{"formula": "Zr4NbTe4", "sg": "I4/m", "case": "(100) surface, ending in Te over Zr", "xc": "r²SCAN", "surface energy [J/m2]": 0.65}